Compound  Space group  Theory  Remark  Highest Γ-point phonon frequency [1/cm]  measured
matlockite-type BiOBr  -  PET-OMAD, harmonic, on a structure that the potential relaxed and DFT didn't  without LO-TO splitting  450  -
rutile ZnF2  P42/mnm  r2SCAN+D4  without LO-TO splitting  526  highest zone-centre phonon = 522 cm⁻¹ (rutile, single crystal, B2g mode)